DFT results

With GGA-PBEsol, we obtain for La3Mn3Al2C2 [P-4m2, tetragonal] (at 4 GPa) a net moment of 0.69 μB/atom.